PBE predicts that Hg₄SeTe₃ (space group R3m) (uniaxial ε_[0001] = +1%, ε_⊥ = 0) has an E_strained − E_unstrained of 0.670 meV/atom and a uniaxial stress σ (positive in tension) of 0.622 GPa.
MACE-MPA-0 (machine-learned potential) gives HfPb₂GeSi₂N₈ (space group Cm) a V/N of 12 Å³ per atom.
r²SCAN gives MoWN₂ (space group P3m1) an average DOS within approximately ±0.4 eV of the Fermi level of 0.360 states/eV per atom.
r²SCAN predicts that Zr₂TiHfO₈ (space group P-42m) has a computed E_g of 3.9 eV.